Q: What does binary-encounter-Bethe (BEB) theory on G0W0 levels//ωB97X-D3(BJ) give for gaseous CMe2 (name: dimethylcarbon) (remark: not checked against measurements; a ground state's spin is unsure)?
A: The total ionisation cross section σ_ion for 70 eV electrons is 8.70 Å², the total ionisation cross section σ_ion for 100 eV electrons is 8.39 Å², the total ionisation cross section σ_ion for 200 eV electrons is 6.56 Å², the total ionisation cross section σ_ion for 500 eV electrons is 3.80 Å² and the total ionisation cross section σ_ion for 1000 eV electrons is 2.29 Å².

Q: What does RPBE//rev-vdW-DF2 give for Si₂Cl₆ on Si-terminated tetragonal MoSi₂(112) with 12.1 preadsorbed F atoms per nm² (in-plane cell area 1.24 nm²) (remark: the same calculation in rev-vdW-DF2 missed its lab check on clean surfaces; the surface itself rearranges; may include a further rebuilding of the surface)?
A: The adsorption energy, with more negative values meaning stronger binding is 0.52 eV and the adsorption energy difference from the bare surface (positive if weaker) is 0.14 eV.

Q: What does harmonic transition-state theory on rev-vdW-DF2 give for the reaction CHCHCH* → C2H2* + CH* on Pt(111) (remark: this method missed its lab check on barriers)?
A: The log10 kf(200 °C) in s⁻¹ is 2.3, the log10 kf(300 °C) in s⁻¹ is 4.3, the log10 kf(400 °C) in s⁻¹ is 5.6 and the base-10 logarithm of the per-site reverse rate constant in s⁻¹ at 300 °C and unit coverages is -0.2.

Q: What does DFT-r2SCAN give for the Mo-F pair (Mo on Ru's site and F off-centre on a vacant Ru site) in Ru (P63/mmc) (96-site supercell, 2.08 Å apart, on lattice sites 2.65 Å apart, sharing 2 host neighbours, F beside 2 Ru)?
A: The d_min(F-Ru) is 2.15 Å and the F off-site displacement is 0.80 Å.

Q: What does PBEsol on HSE06 geometries give for Li at the Ga position (Li_Ga) in zinc-blende GaP (F4̄3m, #216) (charge -1, spin 1/2, about C3v symmetry, nucleus: P with 3 Ga at 2.34 Å and 1 Li at 2.54 Å, with the most spin) (remark: the isotropic part lacks core polarization; in a test radical the isotropic part was over 25% off the all-electron value)?
A: The isotropic component of the phosphorus-31 hyperfine tensor is 89.3 MHz and the dipolar ³¹P hyperfine coupling T (A∥ = A_iso + 2T) is 92.7 MHz.

Task: estimate the ωB97X-D3(BJ) result for the reactant complex of the gas-phase reaction Mo(cyclo[CH2CHCHCHCHCHCH])(CO)2 + Si(OH)(NH2)3 → MoH(cyclo[CH2CHCHCHCHCHCH])(OSi(NH2)3)(CO)2 (singlet; second reactant: a molecular model of a silanol on nitride; surface modeled: silicon nitride).
Answer: Hirshfeld group charge Q of the atoms originating from the first reactant -0.14 e

Q: What does r2SCAN on HSE06 geometries give for a Nb–Ga defect pair (Nb_Zr–Ga_Zr) in m-O₂Zr (charge +1, spin 1/2, about C1 symmetry, nucleus: Zr with 7 O at 2.04 to 2.31 Å, 2.31 Å from the atom with the most spin) (remark: a lower, rearranged state exists; the isotropic part lacks core polarization; in a test radical the isotropic part was over 25% off the all-electron value)?
A: The ⁹¹Zr dipolar hyperfine term T (A∥ = a_iso + 2T) is 0.59 MHz.

Q: What does DFT-r2SCAN give for an O atom (bonded to 1 In and 2 Ga; 3.44 Å from the defect) at an O vacancy holding two H (charge +2; as one H on metal and a hydroxyl; the missing O was bonded to 2 In and 1 Ga; nearest metals Ga at 1.8 Å, In at 2.3 Å, In at 2.9 Å, In at 3.7 Å and Ga at 3.7 Å) in indium gallium oxide (amorphous, 1 In per 1 Ga) (remark: not checked against measurements; a learned potential made the glass; without the cell's charged background, about 0.2 eV higher per unit of positive charge; with the core hole its sign may differ)?
A: The ΔEB(O 1s, initial state) with respect to the pristine-film O average is 0.27 eV and the ΔEB(O 1s, initial state) with respect to the same site in the defect-free cell is -0.09 eV.

Q: What does r2SCAN on HSE06 geometries give for an Y–F defect pair (Y_Zr–F_O) in HfO₄Zr (Pc, #7) (polar orthorhombic phase, Hf and Zr in alternate (001) planes, charge -1, spin 1/2, on the O site with 1 Hf and 2 Zr at a mean 2.11 Å, about C1 symmetry, nucleus: O with 2 Hf at 2.14 to 2.18 Å and 2 Zr at 2.14 to 2.18 Å, 2.18 Å from the atom with the most spin) (remark: this charge is never the stable one; in a test radical the isotropic part was over 25% off the all-electron value)?
A: The isotropic hyperfine parameter a for ¹⁷O is -6.81 MHz and the anisotropic ¹⁷O hyperfine coupling constant b (A∥ = a + 2b) is -6.34 MHz.

Q: What does DFT-r2SCAN give for an In atom (with a share of the trapped electrons; neighbours O at 2.14, 2.15 and 2.20 Å; nearest metal Zn at 2.58 Å; 1.81 Å from the defect) at an O vacancy (charge 0; the missing O was bonded to 2 In and 2 Zn; nearest metals In at 1.8 Å, Zn at 1.8 Å, Zn at 2.5 Å, In at 2.7 Å and Zn at 3.1 Å) in indium zinc oxide (amorphous, 1 In per 2 Zn) (remark: not checked against measurements; a learned potential made the glass; with the core hole its sign may differ)?
A: The ΔEB(In 1s, initial state) with respect to the pristine-film In average is 0.28 eV and the ΔEB(In 1s, initial state) with respect to the same site in the defect-free cell is 0.40 eV.

Task: estimate the LDA on r2SCAN+rVV10 geometries result for an unsupported (101) nanosheet comprising 6 cationic layers of t-ZrO₂ (P42/nmc) (indexed on a 3.6 × 3.6 × 5.2 Å cell, with 2 H2O taken up on each face, doped with 1 Al for Zr and 1 interstitial H per 45 Å² cell, dopants in the second cation layer) (remark: the same calculation in r2SCAN+rVV10 missed its lab check; the doped film is only metastable with the dopants in the middle).
Answer: ΔE_seg vs. mid-slab site (< 0 if segregation is favored) -0.773 eV per Al

Q: What does DFT-r2SCAN give for an O atom (bonded to 1 In, 1 Ga and 1 Zn; 3.83 Å from the defect) at an O vacancy holding one H (charge +1; as H on metal; the missing O was bonded to 1 In, 1 Ga and 2 Zn; nearest metals Zn at 1.9 Å, Zn at 2.0 Å, Ga at 2.4 Å, In at 2.4 Å and Zn at 2.9 Å) in amorphous 1:3:6 indium-gallium-zinc oxide (remark: such values missed their lab check; a learned potential made the glass)?
A: The C_Q(¹⁷O) is 5.38 MHz and the quadrupole asymmetry parameter η is 0.33.

Task: estimate the result of a mean-field microkinetic model on r2SCAN+rVV10//rev-vdW-DF2 (worse than guessing on published processes) for thermal ALD of Rh on Rh(111) from RhH(PF3)4, then O2, then CH3OH (doses: 10 Pa for 2 s then 100 Pa for 10 s then 100 Pa for 10 s, with 5 s purges) (remark: this model missed its lab check; the slab's lower magnetic state isn't used; unlimited, CVD-like growth from an endless supply of gas; the precursor alone deposits more if its residues can form a compound; not yet steady).
Answer: net Rh loading per cycle at T = 200 °C 1.6 atoms/nm²

Task: estimate the LAK on r2SCAN geometries result for a Ga atom (bonded to 5 O; 3.07 Å from the defect) at an O vacancy (charge +2; the missing O was bonded to 3 In and 1 Ga; nearest metals In at 2.2 Å, In at 2.3 Å, In at 2.5 Å, Ga at 2.6 Å and Ga at 3.1 Å) in amorphous 2:1:3 indium-gallium-zinc oxide (remark: such values missed their lab check; a learned potential made the glass).
Answer: NQCC C_Q for Ga-71 6.4 MHz

Task: estimate the BEEF-vdW on rev-vdW-DF2 geometries result for an ordered monolayer of the amine C10H6F17N (R-NH2 → RNH2*, R = 1H,1H,2H,2H-perfluorodecyl) on bare rutile TiO2(110) (2.61 molecules per nm², 1 per cell) (remark: this kind of calculation missed its lab check; sensitive to the slab's thickness; such changes were mostly too negative).
Answer: surface-dipole contribution to the work function change on coating (vacuum-level step, no band bending) -0.61 eV

Task: estimate the LAK on r2SCAN geometries result for zinc-blende SiC (3C, F-43m) with 6.25% Mg substitution on the C sublattice (3.0×10²¹ dopants/cm³) (periodically repeated neutral impurity with 3m point symmetry, at the pure host's r2SCAN lattice constants, SOC not included) (remark: not checked against measurements; another form is close in energy, and other methods may prefer it).
Answer: shift of the lowest VBM sublevel (doped − undoped) -0.343 eV, VBM spectral weight (lowest split component) 38 %, shift caused by doping in the second lowest of the levels split from the top of the valence band -0.260 eV, VBM spectral weight (second split component from the bottom) 24 %, third-lowest valence band edge sublevel shift on doping 1.578 eV and third-lowest split VB-edge level spectral weight 14 %

Task: estimate the DFT-r2SCAN result for an O atom (bonded to 3 Ga; 2.46 Å from the defect) at interstitial H (charge -1; as a hydroxyl; nearest metals Ga at 2.4 Å, Ga at 2.6 Å, Ga at 2.8 Å, Ga at 2.9 Å and Ga at 3.1 Å) in gallium zinc oxide (amorphous, 2 Ga per 1 Zn) (remark: not checked against measurements; a learned potential made the glass; metals trap two of the electrons; without the cell's charged background, about 0.2 eV higher per unit of positive charge; with the core hole its sign may differ).
Answer: ΔEB(O 1s, initial state) with respect to the pristine-film O average -0.02 eV and ΔEB(O 1s, initial state) with respect to the same site in the defect-free cell -0.55 eV

Q: What does rev-vdW-DF2 give for an ordered monolayer of the alcohol C8H18O (R-OH → RO* + ½ H2, R = octyl) on clean molybdenum (110) surface (molecular coverage 4.77 nm⁻², 1 per periodic cell) (remark: this kind of calculation missed its lab check; such tilts were far too large)?
A: The angle between the chain axis and the surface normal is 34 deg.

Task: estimate the DFT-PBEsol result for the band of the umbrella of SiH3 bonded to C (mixed with the antisymmetric deformation of SiH3 bonded to C; one mode per cell) at the reacting site after the step SiH4(g) → SiH3* + H* (at the two atoms of one dimer (bare Si and bare C)) on clean 2×1-reconstructed Si(001) surface (in-plane cell area of 2.4 nm²) (remark: not checked against measurements; another conformer than in r2SCAN+rVV10; the product may have lower forms; rough, from few k-points).
Answer: in-plane IR intensity per cell (x + y) 45 km/mol

Q: What does DFT-r2SCAN give for Ni at the Hf position (Ni_Hf) in cubic CHf (Fm3̄m, #225)?
A: The Bader charge on Ni is 0.74 e, the magnetic moment on the Ni atom is 0 μB, the V_rel is -5.4 Å3 and the d_min(Ni-C) is 2.29 Å.

Q: What does DD-PBE0 on HSE06 geometries give for Pt on Ge's site in diamond-cubic Ge (Fd-3m) (at the measured lattice, charge +1, spin 1/2, about C3v symmetry, nucleus: Ge with 1 Pt at 2.41 Å and 3 Ge at 2.46 Å, 2.41 Å from the atom with the most spin) (remark: sensitive to the k-mesh)?
A: The Voronoi spin population of the atom is 0.173 electrons.

Q: What does r2SCAN on HSE06 geometries give for a Nb–La defect pair (Nb_Hf–La_Hf) in monoclinic HfO₂ (charge +2, spin 1, about C1 symmetry, nucleus: La with 7 O at 2.31 to 2.43 Å, part of the defect, 4.3 Å from the atom with the most spin)?
A: The Voronoi spin population of the atom is 0.029 electrons.

Task: estimate the binary-encounter-Bethe (BEB) theory on G0W0 levels//ωB97X-D3(BJ) result for gaseous i-Si4H10 (name: isotetrasilane) (remark: not checked against measurements).
Answer: total ionisation cross section σ_ion for 12 eV electrons 0.780 Å², total ionisation cross section σ_ion for 15 eV electrons 3.68 Å², total ionisation cross section σ_ion for 20 eV electrons 8.69 Å², total ionisation cross section σ_ion for 30 eV electrons 14.9 Å², total ionisation cross section σ_ion for 50 eV electrons 18.3 Å² and total ionisation cross section σ_ion for 70 eV electrons 18.1 Å²

Q: What does HISS give for interstitial H in amorphous In-W-Zn oxide (In:W:Zn = 3:1:2) (155-atom sample no. 5, Fermi level at the conduction band minimum, against ½H2) (remark: a learned potential made the glass; the activation energy is too high, to judge by measurements on In-Ga-Zn oxides)?
A: The E_form,min + E_mig (long-range), charge +1 is 1.07 eV.

Task: estimate the HISS result for amorphous indium zinc oxide (2:1 In:Zn) with one O replaced by F (site-averaged) (remark: a learned potential made the glass; not checked against measurements; the sites that gave a value needn't be typical; some of the neutral vacancies are shallow in r2SCAN, and may ionise in a larger cell).
Answer: Fermi level, counted upwards from the conduction band minimum, at which the ion takes two electrons and parts into a neutral O vacancy and a distant ion (charge +1) 0.59 eV

Task: estimate the RPBE//rev-vdW-DF2 result for the reaction Ni(tmeda)Cl2* + H* → Ni(tmeda)Cl* + HCl* on Al-terminated Ni2Al3(10-11) (tmeda: tetramethylethylenediamine) (remark: the path may rise further; only an estimate, as no saddle converged).
Answer: ETS − EIS, with the reactants adsorbed separately as the initial state 2.60 eV

Task: estimate the r2SCAN+rVV10 result for the band of the O-H stretch of OH bonded to La (2 modes per cell) at the reacting site before the step La-O-H* + Hf(NMe2)4 → La-O-Hf(NMe2)3* + HNMe2 (earlier: LaCp3 binds at O-H and loses Cp as CpH, then H2O replaces the grafted group's Cp with OH, releasing CpH (twice)) on α-cristobalite SiO2(101) with 4.9 single silanols per nm² (1.6 nm² cell) (remark: not checked against measurements; other bonds also changed, which the equation doesn't show).
Answer: infrared band strength per cell for out-of-plane polarisation 46 km/mol

Q: What does r2SCAN on HSE06 geometries give for a H–Ge defect pair (Hᵢ–Ge_Y) in cubic O₃Y₂ (Ia3̄, #206) (charge +1, spin 1/2, on the Y site with 6 O at a mean 2.28 Å, about C1 symmetry, nucleus: Y with 6 O at 2.22 to 2.33 Å, 3.71 Å from the atom with the most spin) (remark: this charge is never the stable one; the isotropic part lacks core polarization)?
A: The A_iso(⁸⁹Y) is -8.28 MHz and the Y-89 axial HFCC b (A∥ = a_iso + 2b) is -0.78 MHz.

Q: What does harmonic transition-state theory on r2SCAN+rVV10//rev-vdW-DF2 give for the elementary step Hf(HBr)(NH)Br₃* → Hf(NH)Br₃* + HBr* on HfN(100) with mixed Hf/N termination (remark: the same calculation in rev-vdW-DF2 missed its lab check on barriers; freeing the products takes more than this barrier; only an estimate, as no saddle converged; a reactant or product has no intact minimum)?
A: The log10 kf(200 °C) in s⁻¹ is 9.2, the log10 kf(300 °C) in s⁻¹ is 9.8 and the log10 kf(400 °C) in s⁻¹ is 10.2.

Task: estimate the DFT-HSE06 result for a regular Si-O bond near the interface of SiO₂-covered Si₀.₅Ge₀.₅(001) strained to the Si lattice constant (0.6 Å into the Si0.5Ge0.5 from interface 1, total charge 0, reaction: Si-O + NH3 → Si-NH2 + H-O) (remark: one path at one site in one model; the bonds that change differ from those named; not checked against measurements).
Answer: ΔEIS vs. neutral site + NH₃(g) 0.57 eV, energy of the transition state with respect to the neutral site plus free NH₃ 2.25 eV and final-state energy, EFS, with the bare neutral site and NH₃ in the gas phase as the energy zero 2.00 eV

Q: What does rev-vdW-DF2 give for the TiN(100) surface with one Ti atom 0.2 Å below it replaced by In (In shifts off the site during geometry optimization) (remark: run without spin, though it may be magnetic)?
A: The In height above the topmost atoms of the clean surface is 1.33 Å, the shift of In from its lattice site is 1.50 Å, the distance between In and the closest N atom is 2.59 Å, the In Bader charge is 0.62 e and the largest host-lattice atomic displacement u_max is 0.10 Å.

Q: What does r2SCAN+rVV10 give for zinc-blende-type AlN alloyed with Be and Sn at cation fractions of 16.7% and 16.7%, respectively (zero stress, one Al₃₂Be₈Sn₈N₄₈ special quasirandom structure (SQS))?
A: The volume per cation is 21.28 Å3.